Calculated properties

At the PBEsol+DMFT level, RuMgO4 [Pnc2] (under biaxial strain of +1.6% in the (001) plane, other dimensions fixed) shows a largest lasting moment of a d shell in the paramagnet of 0.638 μB, a largest instantaneous moment of a d shell of 1.799 μB and a mass enhancement of the quasiparticles of 1.460.
According to BLYP, Cu5AgPt4 [Pmmm] (remark: doubtful: it includes the strain energy of another functional's geometry) has a formation energy of 0.0 eV per atom.
At the r²SCAN level, Ti2ScB4 [Immm] shows a volume of 10 Å³ per atom.
At the MACE-MPA-0 (machine-learned potential) level, TiTaSi2C4 [P3m1] shows a bulk modulus of 171 GPa.
According to PET-OMat-S (machine-learned potential), Al2In4PSb5 [P3m1] (-3% (0001) biaxial strain) has a lowest optical phonon at the zone centre (negative if imaginary) of 22.06 cm⁻¹.
According to HSE06, BaB2HfO6 [R-3] (+2% [11-20] uniaxial strain) has a calculated smallest direct gap of 6.520 eV, an energy relative to the unstrained cell of 2.902 meV/atom and a uniaxial stress, positive in tension of 3.630 GPa.
At the r²SCAN level, Y2MnRe3Al4C2 [Fmmm] shows a density of 8.123 g/cm³, a mean distance to the nearest neighbour of 2.328 Å, a lattice constant a of 8.199 Å, a lattice constant b of 8.213 Å, a lattice constant c of 11.21 Å and a mean distance from the Re site to its 2 nearest neighbours of 2.064 Å.
At the TASK level, Cs6B2AsP3 [P1] shows a mean electron effective mass of 0.89 electron masses.
According to r²SCAN+rVV10, 3R-WS2 [R3m] has a lattice constant a of 3.172 Å, a lattice constant c of 18.71 Å, a density of 7.576 g/cm³ and a mean distance to the nearest neighbour of 2.407 Å. Measurements on WS2 (R3m) find a = 3.158, c = 18.49 Å (3R) and a density of 7.73 g/cm³ (3R).
According to GGA-PBEsol, ZnGaScO4 [R3m] (-0.75% (0001) biaxial strain) has an energy relative to the unstrained cell of 1.194 meV/atom and a mean in-plane stress, positive in tension of -2.334 GPa.
At the MACE-MPA-0 (machine-learned potential) level, ordered Al2Si0.5Ge1.5O7 [R-3m] shows a formation energy of -2.3 eV per atom.
At the HSE06 level, Ga2CuAgTi2 [P-6m2] (at a pressure of 12 GPa) shows a volume of 14 Å³ per atom.
According to WC, HfZrMo2 [P4/mmm] has a volume of 18 Å³ per atom.
According to r²SCAN, ZrRb2Cl4Br2 [I4/mmm] has a volume of 31 Å³ per atom.
According to PET-OMat-S (machine-learned potential), ordered GaP0.2As0.2Sb0.6 [R3m] (uniaxial [11-20] strain of +1.5%, laterally clamped) has an energy relative to the unstrained cell of 1.702 meV/atom and a uniaxial stress, positive in tension of 1.349 GPa.
At the r²SCAN level, CaRbCsCl4 [I4mm] (-2.4% (001) biaxial strain) shows a strain normal to the (001) plane of 1.189 %.
At the AM05 level, Pt3Ir [Pm-3m] shows a calculated band gap of 0.0 eV.
According to r²SCAN, MgCd3Te4 [R3m] (remark: without LO-TO splitting) has a highest zone-center phonon frequency of 261 cm⁻¹.
According to r²SCAN, Zn2MgTe3 [Cmc21] has a lowest optical phonon at the zone centre (negative if imaginary) of 36.53 cm⁻¹, a mean lattice thermal conductivity at 300 K of 9.547 W/(m K) and a mean lattice thermal conductivity at 300 K with a single isotope of each element of 9.843 W/(m K).
At the SOGGA level, ordered In0.4Sc0.6N [C2/m] (remark: doubtful: it includes the strain energy of another functional's geometry) shows a formation energy of -1.1 eV per atom.
At the GGA-PBEsol level, CoGe2 [Fm-3m] shows a formation energy of -0.2 eV per atom.
According to GGA-PBEsol, Hf4CN3 [P-3m1] has a resistivity at 300 K of 19 μΩ cm.
According to r²SCAN, Cd7S2Se2Te3 [C2/m] has a mean distance from the Cd site to its 6 nearest neighbours of 2.907 Å.
At the r²SCAN level, ScNa2O6Cl [R-3] (remark: doubtful: two programs disagree under PBEsol) shows a mean electron effective mass of 0.80 electron masses.
According to TASK, NiFe2W [P4/mmm] (at a pressure of 2.5 GPa) (remark: doubtful) has a net magnetic moment of 0.5 μB per atom.
At the MACE-MPA-0 (machine-learned potential) level, Ag3Rh3Mo2 [Amm2] (remark: without LO-TO splitting) shows a highest zone-center phonon frequency of 187 cm⁻¹.
According to r²SCAN, La2S2Se [Immm] has a mean electron effective mass of 0.75 electron masses.
At the PET-OMat-S (machine-learned potential) level, Sc4Ru3In [P4/mmm] shows an elastic constant C44 of 51.10 GPa, a Poisson's ratio (Hill average) of 0.313, a longitudinal speed of sound in a polycrystal of 5.138 km/s, a transverse speed of sound in a polycrystal of 2.680 km/s and an elastic Debye temperature of 341.3 K.
At the r²SCAN level, Cu2IrMg [P4/mmm] shows a lowest optical phonon at the zone centre (negative if imaginary) of 159.5 cm⁻¹.
According to HISS, NiYB2 [Amm2] (at a pressure of 4 GPa) has a density of states within about 0.2 eV of the Fermi level of 0.322 states/eV per atom and a mean Fermi velocity of 4.296 10⁵ m/s.
At the HSE06 level, AuBaO4 [P-1] (lattice fixed to that of BaCuO4) (remark: without LO-TO splitting) shows a highest zone-center phonon frequency of 1292 cm⁻¹.
According to HSEsol, ordered Mg0.25Cd0.75S [P3m1] has a volume of 24 Å³ per atom.